Computed values

SnNb3S6 [P6322], electrons
functional: HSE06+SOC
Seebeck coefficient (1e+18 cm⁻³ doping, 600 K): 23 μV K⁻¹
Seebeck coefficient (1e+19 cm⁻³ doping, 600 K): 23 μV K⁻¹
Seebeck coefficient (1e+20 cm⁻³ doping, 600 K): 24 μV K⁻¹
Seebeck coefficient (1e+21 cm⁻³ doping, 600 K): 29 μV K⁻¹

BaSrTi2O6 [I4mm], electrons
functional: HSE06+SOC
Seebeck coefficient (1e+18 cm⁻³ doping, 600 K): -608 μV K⁻¹
Seebeck coefficient (1e+19 cm⁻³ doping, 600 K): -411 μV K⁻¹
Seebeck coefficient (1e+20 cm⁻³ doping, 600 K): -222 μV K⁻¹
Seebeck coefficient (1e+21 cm⁻³ doping, 600 K): -84 μV K⁻¹

MgSc2HfN4 [P2/m], free carriers (electrons)
functional: r2SCAN+SOC
remark: The undoped crystal's own electrons and holes change the coefficient by 10 μV/K or more up to 10¹⁸ per cm³ at 300 K, up to 10¹⁹ at 600 K and up to 10²⁰ at 900 K, and the second set's often at heavier doping and lower temperature too. Those values hang on the gap, and on giving electrons and holes the same relaxation time. r2SCAN usually makes a gap too narrow. HSE06 gives these bands a gap of 0.72 eV
Seebeck coefficient (1e+18 cm⁻³ doping, 600 K): -114 μV K⁻¹
Seebeck coefficient (1e+19 cm⁻³ doping, 600 K): -178 μV K⁻¹
Seebeck coefficient (1e+20 cm⁻³ doping, 600 K): -120 μV K⁻¹

ordered Mg0.5Zn0.5Se0.5S0.5 [R3m], free carriers (electrons)
functional: r2SCAN+SOC
Seebeck coefficient (1e+18 cm⁻³ doping, 600 K): -367 μV K⁻¹
Seebeck coefficient (1e+19 cm⁻³ doping, 600 K): -181 μV K⁻¹
Seebeck coefficient (1e+20 cm⁻³ doping, 600 K): -57 μV K⁻¹

chalcopyrite In0.5Ga0.5As, p-type conduction
functional: HSE06+SOC
Seebeck coefficient (1e+18 cm⁻³ doping, 600 K): 544 μV K⁻¹
Seebeck coefficient (1e+19 cm⁻³ doping, 600 K): 349 μV K⁻¹
Seebeck coefficient (1e+20 cm⁻³ doping, 600 K): 175 μV K⁻¹
Seebeck coefficient (1e+21 cm⁻³ doping, 600 K): 73 μV K⁻¹

In2S3 (indium sulfide) [I41md], free carriers (electrons)
functional: HSE06+SOC
Seebeck coefficient (1e+18 cm⁻³ doping, 600 K): -431 μV K⁻¹
Seebeck coefficient (1e+19 cm⁻³ doping, 600 K): -239 μV K⁻¹
Seebeck coefficient (1e+20 cm⁻³ doping, 600 K): -86 μV K⁻¹

monoclinic silicon arsenide [C2/m], free carriers (electrons)
functional: r2SCAN+SOC
remark: The undoped crystal's own electrons and holes change the coefficient by 10 μV/K or more up to 10¹⁸ per cm³ at 900 K, and the second set's often at heavier doping and lower temperature too. Those values hang on the gap, and on giving electrons and holes the same relaxation time. r2SCAN usually makes a gap too narrow. HSE06 gives these bands a gap of 1.51 eV
Seebeck coefficient (1e+18 cm⁻³ doping, 600 K): -620 μV K⁻¹
Seebeck coefficient (1e+19 cm⁻³ doping, 600 K): -424 μV K⁻¹
Seebeck coefficient (1e+20 cm⁻³ doping, 600 K): -244 μV K⁻¹
Seebeck coefficient (1e+21 cm⁻³ doping, 600 K): -111 μV K⁻¹

WO2(SeO3) [Cc], p-type conduction
functional: HSE06+SOC
Seebeck coefficient (1e+18 cm⁻³ doping, 600 K): 707 μV K⁻¹
Seebeck coefficient (1e+19 cm⁻³ doping, 600 K): 509 μV K⁻¹
Seebeck coefficient (1e+20 cm⁻³ doping, 600 K): 312 μV K⁻¹
Seebeck coefficient (1e+21 cm⁻³ doping, 600 K): 126 μV K⁻¹

TiPtSi [F-43m], p-type conduction
functional: HSE06+SOC
Seebeck coefficient (1e+18 cm⁻³ doping, 600 K): 714 μV K⁻¹
Seebeck coefficient (1e+19 cm⁻³ doping, 600 K): 516 μV K⁻¹
Seebeck coefficient (1e+20 cm⁻³ doping, 600 K): 320 μV K⁻¹
Seebeck coefficient (1e+21 cm⁻³ doping, 600 K): 144 μV K⁻¹

ScIn3S6 [R3], free carriers (electrons)
functional: r2SCAN+SOC
Seebeck coefficient (1e+18 cm⁻³ doping, 600 K): -540 μV K⁻¹
Seebeck coefficient (1e+19 cm⁻³ doping, 600 K): -344 μV K⁻¹
Seebeck coefficient (1e+20 cm⁻³ doping, 600 K): -168 μV K⁻¹
Seebeck coefficient (1e+21 cm⁻³ doping, 600 K): -87 μV K⁻¹

Ti2TlC MAX phase, free carriers (electrons)
functional: HSE06+SOC
Seebeck coefficient (1e+18 cm⁻³ doping, 600 K): 17 μV K⁻¹
Seebeck coefficient (1e+19 cm⁻³ doping, 600 K): 17 μV K⁻¹
Seebeck coefficient (1e+20 cm⁻³ doping, 600 K): 17 μV K⁻¹
Seebeck coefficient (1e+21 cm⁻³ doping, 600 K): 16 μV K⁻¹

NaSrP [P-62m], p-type conduction
functional: HSE06+SOC
Seebeck coefficient (1e+18 cm⁻³ doping, 600 K): 577 μV K⁻¹
Seebeck coefficient (1e+19 cm⁻³ doping, 600 K): 381 μV K⁻¹
Seebeck coefficient (1e+20 cm⁻³ doping, 600 K): 211 μV K⁻¹
Seebeck coefficient (1e+21 cm⁻³ doping, 600 K): 141 μV K⁻¹